Simulation summary

r2SCAN with semicore states run on amorphous In-Ga-Zn oxide (In:Ga:Zn = 1:2:1), O atom (bonded to 2 Ga and 1 Zn at 1.85 to 1.91 Å), defect-free, quenched sample 4 (remark: such values missed their lab check; a learned potential made the glass) finished: ¹⁷O quadrupolar coupling constant C_Q = 5.91 MHz
r2SCAN+rVV10 with HSE06 band edges run on wurtzite CdS (P63mc), Ru in an interstitial position (Ru_i) (remark: a lower state may be missing; a charge may not be stable) finished: maximum stable charge state = 3 e
rev-vdW-DF2 run on Si-terminated C54-TiSi2(111) slab with one Pt-for-Si substitution in its top atomic layer, cell edges a₀ < b₀ < c₀ (remark: the clean surface is partly reconstructed; metastable, as the impurity lies lower away from the site) finished: Δz of Pt from the topmost clean-surface atoms (positive outward) = -0.11 angstrom, off-centre displacement of the platinum atom = 0.30 angstrom, nearest-neighbor Pt–Si distance = 2.32 angstrom, nearest-neighbor Pt–Ti distance = 2.60 angstrom, partial charge on Pt from Bader analysis = -1.49 e, maximum relaxation distance of any host atom = 0.40 angstrom
optB88-vdW//r2SCAN+rVV10 run on a-InGaZnO4 slab with 6.9 surface OH per nm², Mo(CO)6 adsorbed, 1.16 nm² periodic slab model (remark: not checked against measurements; one patch of a glass that a learned potential made; the slab has a lower form) finished: E_ads of the molecule (negative = bound) = -0.91 eV
CCSD(T)//PBE0-D3(BJ) run on gas-phase reaction SbCl → Sb + Cl finished: enthalpy of bond dissociation at 298 K = 287.5 kJ/mol
r²SCAN run on Ga dangling-bond centre with two As and one O neighbours near the interface of Al2O3 and cation-terminated In0.5Ga0.5As(001), 0.5 Å into the In0.5Ga0.5As from interface 2, the lower cation-terminated (001) face of In0.5Ga0.5As against Al2O3, total charge 0, reaction: Ga-H + HF → Ga-F + H2 (remark: one path at one site in one model; only H's modes are counted, with one too many at the saddle; not checked against measurements) finished: zero-point energy correction to the forward activation energy, with hydrogen = -0.050 eV, zero-point energy contribution to the forward reaction barrier for deuterium = -0.035 eV, ΔZPE of the reverse barrier with hydrogen = 0.041 eV, ΔE_ZPE,rev (D) = 0.029 eV, ZPE correction to the reaction energy (H) = -0.091 eV, ZPE correction to the reaction energy (D) = -0.064 eV
harmonic transition-state theory on RPBE//rev-vdW-DF2 run on the reaction HMe-amd* → Me-amd* + H* on Ni/Si-terminated NiSi(111), HMe-amd: N,N'-dimethylacetamidine, Me-amd: N,N'-dimethylacetamidinate finished: log₁₀ of the forward rate constant k_f (s⁻¹) at 200 °C = 6.9, log₁₀ of the forward rate constant k_f (s⁻¹) at 300 °C = 8.1, log₁₀ of the forward rate constant k_f (s⁻¹) at 400 °C = 8.9, 300 °C reverse rate constant per site at unit coverages, log10(k/s⁻¹) = 2.5, log10 of the reaction probability per incident gas molecule at 300 °C = -4.1
scalar-relativistic Hartree-Fock run on isolated system of one neutral magnesium atom and one neutral tungsten atom, lowest-energy state found, classical scattering from the repulsive branch, as a function of c.m. collision energy (remark: not checked against measurements) finished: elastic momentum-transfer cross section Q_m at 100 eV = 3.94 Å², elastic momentum-transfer cross section Q_m at 300 eV = 2.28 Å², elastic momentum-transfer cross section Q_m at 1000 eV = 1.15 Å², elastic momentum-transfer cross section Q_m at 3000 eV = 0.579 Å²
r2SCAN on HSE06 geometries run on 4H-SiC, F–vacancy defect pair (F_C–Vac_Si), 4H polytype, charge +1, spin 1, on the hexagonal site of Si and the quasi-cubic site of C, about Cs symmetry, nucleus: Si with 4 C at 1.83 to 1.91 Å, 1.83 Å from the atom with the most spin, mean of 2 alike, the higher in isotropic coupling's size of 2 such finished: Voronoi spin population of the atom = 0.001 electrons
LAK run on LaRu3Si2 (P6/mmm), cell and coordinates from the r²SCAN meta-GGA finished: average Fermi velocity = 4.32 ×10⁵ m/s
ωB97M-V//r2SCAN+rVV10 run on amorphous HfO2 surface bearing 6.7 OH per square nanometre, etch step HBr(g) → Br (held as an anion, near the surface but with no covalent bond to it) + H (on 1 O) (HBr splitting its H-Br bond, starting over Hf and O), in-plane supercell area: 1.19 nm2 (remark: not checked against measurements; one patch of a glass that a learned potential made) finished: adsorption energy of the reactant in the initial state, negative when bound = -0.33 eV, product energy with respect to the separated reactants = -1.20 eV
transition-state theory on optB88-vdW//r2SCAN+rVV10 run on bare TiN(100), bis(ethylcyclopentadienyl)ruthenium adsorbed on a full inhibitor layer of butylamine (bound by BuNH2 → C4H10N* + ½ H2; 5.6 per nm²), 1.78 nm² cell, gas at 10 Pa (remark: not checked against measurements; its electronic state is in doubt; with estimated vibrations) finished: common logarithm of the fraction of sites occupied by the intact molecule at equilibrium at 250 °C, disregarding reactions = -9.0